Within LDA, indium-doped Hf0.5Zr0.5O2, antipolar orthorhombic phase (Pbca), 18.8% of cation sites doped, 4.69% of oxygen sites vacant as compensation (0 GPa, Hf13Zr13In6O61 quasirandom supercell, single configuration) (remark: not checked against measurements; the polar phase is strongly distorted; a more distorted form of the stress-free polar phase is lower) is found to have an E − E_Pca2_1 of -23.4 meV per formula unit.
Within r2SCAN, monoclinic (P21/c) Hf0.5Zr0.5O2 with Fe on 12.5% of the cation sites and compensating vacancies on 3.12% of the O sites (stress-free, one quasi-random Hf14Zr14Fe4O62 cell) (remark: not checked against measurements) is found to have an E − E_Pca2_1 of -51.3 meV per formula unit.
Within r2SCAN, ZrO2:Sr (tetragonal P42/nmc, 6.25 cat.% Sr, compensating V_O at 3.12% of O sites, dopants sequentially filling adjacent cation planes ⊥ polar-phase c axis) (unstrained Zr30Sr2O62 supercell) (remark: the same calculation in r2SCAN+rVV10 missed its lab check; the tetragonal cell is distorted, and is tetragonal only on average) is found to have an E − E_Pca2_1 of -15.5 meV per formula unit.
Within r2SCAN, tetragonal HfO2:In,Nb (P42/nmc, 12.5% In and 12.5% Nb relative to all cations) (0 GPa, Hf24In4Nb4O64 quasirandom supercell, single configuration) (remark: the same calculation in r2SCAN+rVV10 missed its lab check; the tetragonal cell is distorted, and is tetragonal only on average) is found to have an E − E_Pca2_1 of 45.9 meV per formula unit.
Within LDA, antipolar o-HfO2 (Pbca) with 6.25% of cation sites occupied by Y and 6.25% by Ta (0 GPa, Hf28Y2Ta2O64 quasirandom supercell, single configuration) (remark: not checked against measurements) is found to have an E − E_Pca2_1 of -18.2 meV per formula unit.
Within PBEsol, antipolar orthorhombic (Pbca) HfO2 with La on 12.5% of the cation sites and F on 6.25% of the anion sites (stress-free, one quasi-random Hf28La4O60F4 cell) (remark: not checked against measurements) is found to have an E − E_Pca2_1 of -6.4 meV per formula unit.
Within r2SCAN, m-HfO2 (P21/c) with 12.5 cat.% Ce clustered on adjacent cation sites (unstrained Hf28Ce4O64 supercell) (remark: not checked against measurements) is found to have an E − E_Pca2_1 of -31.9 meV per formula unit.
Within r2SCAN, (La,Ti):ZrO2, tetragonal P42/nmc, 6.25% La plus 3.12% Ti cation-site substitution with compensating vacancies on 1.56% of O sites (0 GPa, Zr29La2TiO63 quasirandom supercell, single configuration) (remark: the same calculation in r2SCAN+rVV10 missed its lab check) is found to have an E − E_Pca2_1 of -8.9 meV per formula unit.
tetragonal (P42/nmc) HfO2 with La on 6.25% of the cation sites, Sc on 6.25% of the cation sites and compensating vacancies on 3.12% of the O sites (stress-free, one quasi-random Hf28La2Sc2O62 cell) was studied in r2SCAN (remark: the same calculation in r2SCAN+rVV10 missed its lab check; the tetragonal cell is distorted, and is tetragonal only on average), where its E − E_Pca2_1 equals -6.9 meV per formula unit.
Within PBEsol, tetragonal (P42/nmc) Hf0.25Zr0.75O2 with uncompensated O vacancies on 6.25% of the O sites (0 GPa, Zr24Hf8O60 quasirandom supercell, single configuration) (remark: the same calculation in r2SCAN+rVV10 missed its lab check) is found to have an E − E_Pca2_1 of 27.3 meV per formula unit.
Within r2SCAN+rVV10, antipolar orthorhombic (Pbca) HfO2 with Fe on 18.8% of the cation sites and compensating vacancies on 4.69% of the O sites (stress-free, one quasi-random Hf26Fe6O61 cell) (remark: not checked against measurements) is found to have an E − E_Pca2_1 of -9.6 meV per formula unit.
Within HSE06 on r2SCAN+rVV10 geometries, scandium and niobium co-doped HfO2, monoclinic P21/c polymorph, 12.5% and 12.5% of cation sites respectively (0 GPa, Hf24Sc4Nb4O64 quasirandom supercell, single configuration) (remark: not checked against measurements) is found to have an E − E_Pca2_1 of -67.8 meV per formula unit.
HfO2:La,Ce (P21/c monoclinic), La on 6.25% and Ce on 3.12% of cation sites, compensating vacancies on 1.56% of O sites (0 GPa, Hf29La2CeO63 quasirandom supercell, single configuration) was studied in r2SCAN+rVV10 (remark: not checked against measurements), where its E − E_Pca2_1 equals -14.6 meV per formula unit.
ZrO2 in the tetragonal P42/nmc structure with Ca replacing 9.38% of the cations, charge-balanced by vacancies on 4.69% of the O sites (0 GPa, Zr29Ca3O61 quasirandom supercell, single configuration) was studied in HSE06 on r2SCAN+rVV10 geometries (remark: the same calculation in r2SCAN+rVV10 missed its lab check; the polar phase is strongly distorted), where its E − E_Pca2_1 equals -50.5 meV per formula unit.
P21/c ZrO2 with 9.38% of the cations replaced by Pb, charge-balanced by O vacancies at 4.69% site concentration (0 GPa, Zr29Pb3O61 quasirandom supercell, single configuration) was studied in r2SCAN (remark: not checked against measurements), where its E − E_Pca2_1 equals -9.3 meV per formula unit.
monoclinic (P21/c) Hf0.5Zr0.5O2 with Sr on 9.38% of the cation sites and compensating vacancies on 4.69% of the O sites (stress-free, one quasi-random Zr15Hf14Sr3O61 cell) was studied in PBEsol (remark: not checked against measurements), where its E − E_Pca2_1 equals -28.1 meV per formula unit.